Q: What does PBEsol give for Ti$_{3}$MoSi$_{2}$ (titanium molybdenum silicide) (space group P$\bar{3}$m1, trigonal)?
A: The computed E$_{g}$ is 0.00 eV.

Task: estimate the PBEsol result for TiRuFeGe (titanium ruthenium iron germanide) (space group F$\bar{4}$3m, cubic) (uniaxially strained by +3% along [001]).
Answer: strain energy E$_{s}$ 10.64 meV atom⁻¹ and uniaxial stress (tension positive) 8.672 GPa

Q: What does HSE06 give for the Ba-Pt-Zn-In compound BaPtZnIn (space group R3m, rhombohedral) (uniaxially strained by -0.75% along [0001])?
A: The density of states within about 0.2 eV of the Fermi energy is 0.452 states/eV per atom and the average Fermi velocity is 5.395 10⁵ m/s.

Task: estimate the HSE06 result for HfZnSiO$_{5}$ (space group C2/c, monoclinic).
Answer: computed E$_{g}$ 5.54 eV

Q: What does PET-OMAD-S (machine-learned potential) give for Ti$_{4}$Ir$_{3}$RhSb$_{4}$ (titanium iridium rhodium antimonide) (space group P$\bar{4}$3m, cubic)?
A: The polycrystalline transverse sound velocity is 2.145 km/s and the θ$_{D}$^el is 269.8 K.

Q: What does rVV10 give for Mg$_{4}$Cl$_{3}$FAt$_{4}$ (space group I$\bar{4}$2m, tetragonal) (remark: without LO-TO splitting)?
A: The highest-frequency Γ mode without LO–TO splitting is 313 cm^-1.

Q: What does HSE06 give for GeSi$_{9}$C$_{2}$ (space group Pmm2, orthorhombic) (uniaxially strained by +1.6% along [100])?
A: The strain energy E$_{s}$ is 2.673 meV atom⁻¹ and the uniaxial stress (tension positive) is 3.155 GPa.

Task: estimate the MS2 result for the Mo-Mn-Al compound MoMn$_{2}$Al (space group Fm$\bar{3}$m, cubic) (remark: doubtful).
Answer: density of states within about 0.2 eV of the Fermi energy 0.503 states/eV per atom, average Fermi velocity 3.224 10⁵ m/s, spin polarization around the Fermi energy 2.57 % and maximum atom-resolved spin moment 3.089 μB

Task: estimate the HSE06 result for the Zr-Al compound Zr$_{3}$Al (space group P6$_{3}$/mmc, hexagonal) (remark: without LO-TO splitting).
Answer: highest-frequency Γ mode without LO–TO splitting 262 cm^-1

Q: What does r²SCAN0 give for Au3TaSeTe3 (space group R3m)?
A: The computed E$_{g}$ is 2.41 eV.

Q: What does r²SCAN give for the Ba-Cd-In compound BaCdIn$_{3}$ (space group I$\bar{4}$m2, tetragonal) (uniaxially strained by +2% along [100])?
A: The density of states within about 0.2 eV of the Fermi energy is 0.346 states/eV per atom, the strain energy E$_{s}$ is 1.898 meV atom⁻¹ and the uniaxial stress (tension positive) is 0.832 GPa.

Task: estimate the PBEsol result for the Ti-Mo-Ru compound Ti$_{3}$MoRu$_{2}$ (space group Cmmm, orthorhombic).
Answer: cell volume per atom 14.5 A^3/atom

Q: What does SG4 give for Ca$_{3}$SeC$_{3}$ (space group P$\bar{6}$m2, hexagonal)?
A: The θ$_{D}$^el is 401.9 K.

Q: What does r²SCAN give for ScGaAl$_{2}$N$_{4}$ (scandium gallium aluminum nitride) (space group Cmmm, orthorhombic) ((100) plane strained biaxially by +1%)?
A: The cell volume per atom is 9.6 A^3/atom.

Q: What does r²SCAN+D3(BJ)-ATM give for CsBi2F7 (space group Cmmm)?
A: The softest optical mode frequency at q = 0 (negative if unstable) is -74.57 cm^-1, the average high-frequency dielectric constant is 2.738 and the n$_{avg}$ (long-wavelength limit, mean over directions) is 1.655.

Task: estimate the LDA result for K$_{3}$ClBr$_{2}$ (space group P$\bar{3}$m1, trigonal) (under 2 GPa pressure).
Answer: average high-frequency dielectric constant 2.668, n$_{avg}$ (long-wavelength limit, mean over directions) 1.633 and n$_{e}$ − n$_{o}$ -0.002

Task: estimate the r²SCAN result for Rb$_{4}$ClBr$_{3}$ (space group Pm$\bar{3}$m, cubic) (uniaxially strained by -1.2% along [110]).
Answer: computed E$_{g}$ 5.00 eV

Task: estimate the r²SCAN result for Al$_{4}$ScP$_{3}$Se$_{3}$ (space group Pmm2, orthorhombic).
Answer: softest optical mode frequency at q = 0 (negative if unstable) 45.83 cm^-1

Q: What does PBEsol give for Cu3Rh4Ge2 (space group P-3m1)?
A: The softest optical mode frequency at q = 0 (negative if unstable) is 95.88 cm^-1.

Task: estimate the MACE-MPA-0 (machine-learned potential) result for AgCuNiSnTe4 (space group I-4).
Answer: cell volume per atom 29.3 A^3/atom

Q: What does r²SCAN+D3(BJ) give for HfMoS4 (space group Pm)?
A: The softest optical mode frequency at q = 0 (negative if unstable) is 99.22 cm^-1.

Q: What does r²SCAN give for the Ru-Co-Al compound RuCoAl (space group Cmcm, orthorhombic) ((001) plane strained biaxially by +0.8%)?
A: The cell length a is 4.250 Å, the b-axis length is 8.768 Å, the lattice parameter c is 4.203 Å, the density is 7.930 g/cm³, the average nearest-neighbor distance is 2.471 Å and the minimum distance from Co to its nearest neighbors is 2.465 Å.

Q: What does PET-OMat-S (machine-learned potential) give for In$_{5}$GaN$_{2}$Bi$_{4}$ (space group C2, monoclinic)?
A: The bulk modulus K is 47 GPa.

Task: estimate the PBEsol result for CdZn2PBr3 (space group Pm).
Answer: E$_{form}$ -0.70 eV/atom